| Formula | Space group | Case | Method | Remark | Result |
|---|---|---|---|---|---|
| Al4AsSb3 | Cm | +1.5% biaxial strain in the (010) plane, other dimensions held | GGA-PBEsol | - | average nearest-neighbor distance ⟨d$_{NN}$⟩ 2.596 angstrom; d$_{min}$(Al–first shell) 2.506 angstrom; longest Al–neighbour distance in the first coordination sphere 2.733 angstrom |
| ordered Hg$_{0.5}$Zn$_{0.5}$S$_{0.5}$Se$_{0.5}$ | P3m1 | (11-20)-plane biaxial strain: +1%, cell clamped out of plane | GGA-PBEsol | - | average nearest-neighbor distance ⟨d$_{NN}$⟩ 2.457 angstrom; d$_{min}$(S–first shell) 2.424 angstrom; longest S–neighbour distance in the first coordination sphere 2.524 angstrom |
| CuAlS2 | I-42d | on the lattice of CuAlSe2 | GGA-PBE | - | average nearest-neighbor distance ⟨d$_{NN}$⟩ 2.409 angstrom; avg. NN distance at the S site (4 neighbors) 2.438 angstrom |
| HfPtS$_{4}$ (hafnium platinum sulfide) | P2/m | +2% [100] uniaxial strain, lateral dimensions fixed | PBE+D3(BJ) | - | average nearest-neighbor distance ⟨d$_{NN}$⟩ 2.443 angstrom; d$_{min}$(Pt–first shell) 2.417 angstrom; longest Pt–neighbour distance in the first coordination sphere 2.439 angstrom |
| SnCdO$_{2}$ (tin cadmium oxide) | P4mm | at the lattice parameters of SnZnO$_{2}$ | PBE+D3(BJ) | - | average nearest-neighbor distance ⟨d$_{NN}$⟩ 2.190 angstrom; avg. NN distance at the Cd site (4 neighbors) 2.231 angstrom |
| Ba-Ag compound BaAg$_{5}$ | P6/mmm | (0001)-plane biaxial strain: +1.6%, cell clamped out of plane | GGA-PBEsol | - | average nearest-neighbor distance ⟨d$_{NN}$⟩ 2.924 angstrom; d$_{min}$(Ba–first shell) 3.363 angstrom; longest Ba–neighbour distance in the first coordination sphere 3.701 angstrom |
| As2SeS2 | - | sheet, -2% biaxial strain in its plane | GGA-PBE | - | average nearest-neighbor distance ⟨d$_{NN}$⟩ 2.314 angstrom; vertical height h between the lowest and highest atoms 2.942 angstrom; d$_{min}$(S–first shell) 2.278 angstrom; longest S–neighbour distance in the first coordination sphere 2.303 angstrom |
| ZrNb$_{2}$MoN$_{4}$ (zirconium niobium molybdenum nitride) | Cm | (100)-plane biaxial strain: +3%, cell clamped out of plane | r²SCAN | - | average nearest-neighbor distance ⟨d$_{NN}$⟩ 2.247 angstrom; d$_{min}$(Zr–first shell) 2.295 angstrom; longest Zr–neighbour distance in the first coordination sphere 2.350 angstrom |
| SnSi$_{2}$Ge$_{3}$ | P3m1 | (0001)-plane biaxial strain: +1%, cell clamped out of plane | r²SCAN | - | average nearest-neighbor distance ⟨d$_{NN}$⟩ 2.443 angstrom; d$_{min}$(Si–first shell) 2.391 angstrom; longest Si–neighbour distance in the first coordination sphere 2.480 angstrom |
| SrPbSbI | Pmm2 | on the lattice of SrPbAsI | PBE+D3(BJ) | - | average nearest-neighbor distance ⟨d$_{NN}$⟩ 3.004 angstrom; avg. NN distance at the Sb site (4 neighbors) 2.995 angstrom |
| GaAl3O6 | R3 | +2.4% biaxial strain in the (0001) plane, other dimensions held | GGA-PBE | - | average nearest-neighbor distance ⟨d$_{NN}$⟩ 1.921 angstrom; d$_{min}$(Al–first shell) 1.913 angstrom; longest Al–neighbour distance in the first coordination sphere 2.035 angstrom |
| Y$_{2}$ZnO$_{4}$ (yttrium zinc oxide) | R3m | (11-20)-plane biaxial strain: -4.5%, cell clamped out of plane | GGA-PBE | - | average nearest-neighbor distance ⟨d$_{NN}$⟩ 2.060 angstrom; d$_{min}$(Y–first shell) 2.077 angstrom; longest Y–neighbour distance in the first coordination sphere 2.376 angstrom |
| Au-Cu-Sn compound AuCuSn$_{8}$ | C222 | +1% [010] uniaxial strain, lateral dimensions fixed | GGA-PBE | doubtful: the k-mesh, or the interpolation on it, may be too coarse | average nearest-neighbor distance ⟨d$_{NN}$⟩ 2.830 angstrom; d$_{min}$(Sn–first shell) 2.812 angstrom; longest Sn–neighbour distance in the first coordination sphere 3.143 angstrom |
| Si$_{4}$GeC$_{3}$ | P-43m | +1% [111] uniaxial strain, lateral dimensions fixed | GGA-PBE | - | average nearest-neighbor distance ⟨d$_{NN}$⟩ 2.013 angstrom; d$_{min}$(Ge–first shell) 2.229 angstrom; longest Ge–neighbour distance in the first coordination sphere 2.234 angstrom |
| Ta4Ag | I4/mmm | on the lattice of W4Ag | GGA-PBEsol | - | average nearest-neighbor distance ⟨d$_{NN}$⟩ 2.749 angstrom; avg. NN distance at the Ta site (14 neighbors) 2.932 angstrom |
| YGaN$_{2}$ (yttrium gallium nitride) | R-3m | at the lattice parameters of ScGaN$_{2}$ | GGA-PBE | - | average nearest-neighbor distance ⟨d$_{NN}$⟩ 2.163 angstrom; avg. NN distance at the Y site (6 neighbors) 2.273 angstrom |